rhombohedral HgZn<sub>4</sub>Se<sub>3</sub>Te<sub>2</sub> [R3m], (11-20) surface plane, 6.2 Å slab | LDA | ionization potential (IP): 5.6 eV
magnesium monosulfide, film, in (001) orientation,, approx. thickness 10 Å, Ca instead of the outermost Mg | PBE | ionization potential (IP): 4.6 eV